Task: estimate the HSE06 + transition-state theory with r2SCAN prefactors result for V_O in amorphous Ga-Zn-O (Ga:Zn = 1:2 at. ratio) (remark: a learned potential made the glass; not checked against measurements).
Answer: standard deviation among samples of the activation energy of the defect diffusivity D, charge +2, 100 to 400 °C 0.31 eV

Q: What does DD-PBE0 + transition-state theory with r2SCAN prefactors give for interstitial H in amorphous In-Zn oxide (In:Zn = 5:1) (remark: a learned potential made the glass; the activation energy is too high, to judge by measurements)?
A: The standard deviation among samples of the activation energy of the defect diffusivity D, charge +1, 100 to 400 °C is 0.13 eV.

Task: estimate the DD-PBE0 + transition-state theory with r2SCAN prefactors result for interstitial H in non-crystalline In-Zn oxide of metal ratio In:Zn = 1:2 (remark: a learned potential made the glass; the activation energy is too high, to judge by measurements).
Answer: standard deviation among samples of the activation energy of the defect diffusivity D, charge +1, 100 to 400 °C 0.13 eV

Q: What does HSE06 (relaxed in HSE06) + transition-state theory with r2SCAN prefactors give for V_O defect in amorphous In-Ga-Zn oxide, In/Ga/Zn = 2/3/1 (remark: a learned potential made the glass; not checked against measurements)?
A: The standard deviation among samples of the activation energy of the defect diffusivity D, charge +2, 100 to 400 °C is 0.29 eV.